Computed values

[r²SCAN] ScPdZn (Cmcm): volume = 17 Å³ per atom
[r2SCAN+U] KNiIO6 (P312): volume = 14 Å³ per atom